First-principles data

CuIrSiS4 (space group No. 74), holes
functional: r2SCAN with spin–orbit coupling
remark: The undoped crystal's own electrons and holes change the coefficient by 10 μV/K or more up to 10¹⁸ per cm³ at 900 K, and the second set's often at heavier doping and lower temperature too. Those values hang on the gap, and on giving electrons and holes the same relaxation time. r2SCAN usually makes a gap too narrow. HSE06 gives these bands a gap of 2.05 eV
S at carrier concentration 1e+18 cm⁻³ and T = 900 K: 800 μV/K
S at carrier concentration 1e+19 cm⁻³ and T = 900 K: 613 μV/K
S at carrier concentration 1e+20 cm⁻³ and T = 900 K: 414 μV/K
S at carrier concentration 1e+21 cm⁻³ and T = 900 K: 217 μV/K

β-gallium monoselenide, negative charge carriers (e⁻)
functional: PBEsol on HSE06 bands
remark: Along at least one direction, the mobility isn't converged; The power factor isn't converged with the carriers' mesh of wavevectors
effective density of states (300 K): 0.53 ×10¹⁹ per cm³
model-predicted Seebeck coefficient α at a doping level of 1e18 cm⁻³ and T = 300 K: -330 μV/K
calculated maximum power factor S²σ at T = 300 K: 10 μW/(cm K²)
electronic contribution to the dielectric constant: 6.60
total dielectric constant (electronic + ionic): 8.7
highest phonon energy ħω_max: 38 meV

Ca2ZrTiGe2O10 (space group No. 2), for T = 600 K
functional: r²SCAN
a-axis lattice thermal conductivity: 2.0 W m-1 K-1
κph ∥ b: 2.2 W m-1 K-1
lattice thermal conductivity along the c axis: 2.0 W m-1 K-1

chalcopyrite-type LiPN2
functional: r²SCAN
electron–LO-phonon coupling constant αe: 1.03
polaron binding energy for electrons: 115 meV
effective mass of the electron polaron: 0.54 m₀
hole Fröhlich coupling constant: 1.78
hole polaron stabilization energy: 202 meV
polaron-renormalized hole effective mass: 1.9 m₀

bismuth scandium oxide (space group No. 62), holes
functional: r2SCAN with spin–orbit coupling
S at carrier concentration 1e+18 cm⁻³ and T = 900 K: 809 μV/K
S at carrier concentration 1e+19 cm⁻³ and T = 900 K: 611 μV/K
S at carrier concentration 1e+20 cm⁻³ and T = 900 K: 412 μV/K
S at carrier concentration 1e+21 cm⁻³ and T = 900 K: 215 μV/K

lithium magnesium germanate (space group No. 31)
functional: r²SCAN
√⟨u_a²⟩ of Ge at 298 K: 0.065 Å
u_rms(Ge) along b at 298 K: 0.070 Å
rms displacement of Ge along c at 298 K: 0.071 Å
√⟨u_a²⟩ of O at 298 K: 0.080 Å
u_rms(O) along b at 298 K: 0.082 Å
rms displacement of O along c at 298 K: 0.085 Å

Ba3CoRu2O9 (space group No. 63)
functional: HSE
electronic contribution to the dielectric constant: 5.47
refractive index n: 2.34
birefringence Δn: 0.188
below-bandgap Fresnel reflectance: 0.161
optical polarizability: 29.2 Å³ per formula unit

AgZn2BO4 (space group No. 121), negative charge carriers (e⁻)
functional: HSE06 with spin–orbit coupling
S at carrier concentration 1e+18 cm⁻³ and T = 300 K: -351 μV/K
S at carrier concentration 1e+19 cm⁻³ and T = 300 K: -166 μV/K
S at carrier concentration 1e+20 cm⁻³ and T = 300 K: -47 μV/K

LaMg5Ag2 (space group No. 71)
functional: r²SCAN
vF,rms: 0.64 ×10⁶ m/s
ħω_ln: 11 meV
coupling-weighted RMS phonon energy: 16 meV
λ⟨ω²⟩: 98 meV²
median phonon energy weighted by α²F(ω)/ω: 11 meV
highest phonon energy ħω_max: 36 meV

ScAgGe (space group P-62m)
functional: r²SCAN
Sc RMS displacement per axis at 298 K: 0.082 Å
Ag RMS displacement per axis at 298 K: 0.091 Å
Ge RMS displacement per axis at 298 K: 0.079 Å

SnGeTe2 (space group R3m)
functional: r2SCAN with spin–orbit coupling
remark: The undoped crystal's own electrons and holes change the coefficient by 10 μV/K or more up to 10¹⁹ per cm³ at 300 K, up to 10²⁰ at 600 K and up to 10²⁰ at 900 K, and the second set's often at heavier doping and lower temperature too. Those values, of which some even have their sign reversed, hang on the overlap, and on giving electrons and holes the same relaxation time. r2SCAN can close a real gap. HSE06 gives these bands a gap of 0.05 eV
intrinsic thermopower at 300 K: -57 μV/K
intrinsic thermopower at 600 K: -85 μV/K
intrinsic thermopower at 900 K: -91 μV/K

Sr4V4O11 (space group No. 6)
functional: r2SCAN+U and HSE06
maximum TSM electromechanical coupling k²: 1.9 %
maximum effective transverse piezoelectric coefficient e31,f: 0.77 C m⁻²
highest piezoelectric harvester figure of merit: 2.2 GPa

beta-Na2S2 (space group P63/mmc)
functional: r2SCAN with spin–orbit coupling
intrinsic thermopower at 900 K: -458 μV/K

Y(SeO4)F (space group No. 12), negative charge carriers (e⁻)
functional: r2SCAN with spin–orbit coupling
highest power factor normalised by the relaxation time at 300 K: 8.6 ×10¹⁰ W/(m K² s)
highest power factor normalised by the relaxation time at 600 K: 22 ×10¹⁰ W/(m K² s)
highest power factor normalised by the relaxation time at 900 K: 30 ×10¹⁰ W/(m K² s)

Ba2Zr3O8 (space group C2/m), at 600 K
functional: r²SCAN
lattice thermal conductivity: 2.5 W m-1 K-1
isotopically pure lattice thermal conductivity: 2.5 W m-1 K-1
lattice thermal conductivity of a polycrystal with 100 nm grains: 2.0 W m-1 K-1
thermal diffusivity α (lattice only): 1.1 mm²/s
volumetric heat capacity at constant volume: 2.34 MJ/(m³ K)
heat-capacity-weighted mean anharmonic linewidth relative to frequency (%): 5.8

MnTiVSe2S2 (space group No. 8)
functional: r2SCAN and PBEsol+U
largest longitudinal piezoelectric stress constant: 0.55 C m⁻²
maximum longitudinal piezoelectric strain coefficient: 7.2 pC/N
highest piezoelectric d constant for shear deformation: 12.7 pC/N
hydrostatic d coefficient magnitude: 3.2 pC/N
maximum g33 over all directions: 40.4 mV m/N
maximum k_t²: 1.9 %

inverse spinel nickel gallium oxide (space group No. 74)
functional: r2SCAN+U
averaged Ni self-IFC: 254 N/m
averaged Ga self-IFC: 301 N/m
averaged O self-IFC: 239 N/m

gallium sesquitelluride (space group No. 109)
functional: HSE06 with spin–orbit coupling
Seebeck coefficient Sa of the undoped material at 900 K: 11 μV/K
intrinsic Scc(900 K): -379 μV/K

BaAl2O4 (space group Ama2)
functional: r²SCAN
remark: signs depend on the cell's orientation
r33^ion: 0.24 pm/V
r51^ion: -0.54 pm/V
r23^ion: -0.07 pm/V
r13^ion: -0.31 pm/V
r42^ion: 0.20 pm/V

Rb3Al2(PO4)3 (space group No. 36)
functional: r²SCAN
average phonon frequency of the Rb atoms: 77 cm-1
average phonon frequency of the Al atoms: 490 cm-1
average phonon frequency of the P atoms: 645 cm-1
average phonon frequency of the O atoms: 506 cm-1

Ca5CuO6 (space group No. 12)
functional: r²SCAN
remark: has imaginary modes; without LO-TO splitting
highest phonon wavenumber at q = 0 (without LO–TO splitting): 499 cm-1

SrAg2TeSe (space group No. 156)
functional: r2SCAN+rVV10 and r2SCAN
band center of the strongest IR absorption: 132 cm-1
maximum IR mode intensity: 378 km/mol
summed IR intensity ΣI_IR: 681 km/mol
highest polar LO phonon frequency: 178 cm-1

yttrium dioxycarbonate (space group No. 63)
functional: r²SCAN
average LO phonon energy: 65 meV

CsSb2F7 (space group No. 15)
functional: r²SCAN
gravimetric heat capacity at constant volume (298 K): 0.431 J/g·K